First-principles data

1. trigonal C1 Ge3 Sn2 (P3m1), +1.2% (10-10) biaxial strain: MACE-MPA-0 (machine-learned potential) lowest ω_opt(Γ) (< 0 if imaginary) 42.93 cm^-1
2. hexagonal Hf2 In1 N1 (P63/mmc), +1% (11-20) biaxial strain: GGA-PBEsol atomic volume 17 Å^3/atom
3. monoclinic Cd5 S4 Se2 Zn1 (Cm): mBEEF (remark: doubtful: it includes the strain energy of another functional's geometry) heat of formation -0.7 eV/atom
4. cubic Fe1 Ga1 (Pm-3m): GGA-PBEsol Debye temperature (elastic) 468.5 K
5. monoclinic Ag2 In2 Se1 Te5 Zr2 (Pm): HSE12 computed bandgap 0.5 eV
6. cubic gallium niobate (F-43m), uniaxially strained by +1.5% along [110]: N12 strain energy E_s 0.783 meV atom⁻¹, stress along the uniaxial loading direction (positive for tension) 0.740 GPa
7. AuInSn2 (P4/mmm): r²SCAN (remark: without LO-TO splitting) highest-frequency Γ mode without LO–TO splitting 102 cm^-1
8. cubic Au1 Li1 Mg1 Zr1 (F-43m): PET-MAD-S 1.6 (machine-learned potential) atomic volume 18 Å^3/atom